Ge1 Sb2 Te4, isolated sheet by HSE06@PBE -> computed bandgap 0.67 eV